Crystal  Symmetry  Functional  Remark  Ta2Nb4AsP5–Ta2V4AsP5 mixing energy (Cm endmembers as reference) [meV/atom]
VNb3Ta2AsP5  Cm, #8  DFT-LDA  doubtful: it includes the strain energy of another functional's geometry  16.48
Ta2NbV3AsP5  Cm  HSE06 hybrid DFT  doubtful: it includes the strain energy of another functional's geometry  5.171